Simulation summary

## HfO2 [Pca21], C on O's site next to Zr on Hf's site, charge +1, at a 4-fold site of O, C1 symmetry
RPBE at r²SCAN's lattice results
C–O bond length at the defect: 1.452 Å